When Nb5WOs2 (P-4m2) is calculated with r²SCAN, the cell volume per atom is 17 Å3/atom.
When Mn10RhPd33I2 (Amm2) is calculated with r²SCAN, the cell volume per atom is 16 Å3/atom.
We ran r²SCAN on ZrGeAs (P4/nmm) and found that its cell volume per atom is 19 Å3/atom.
We ran r²SCAN+rVV10 on BaZn3O4 (P3121) and found that its cell volume per atom is 14 Å3/atom.